{"compound": "diffusion of the pair of substitutional S and a vacancy on Ru sites in bulk RuAl", "method": "DFT (r2SCAN)", "remark": "this method missed its lab check; the defect's lowest form includes an antisite, and might come apart; a path might leave an antisite behind", "migration energy [eV]": 2.17}